{"formula": "LaAl₃Te₆", "sg": "P2", "xc": "r2SCAN+rVV10", "volume [Å³ per atom]": 33}
{"formula": "HfAlC", "sg": "P3̄", "xc": "r2SCAN", "magnetization M [μ_B/atom]": 0.0}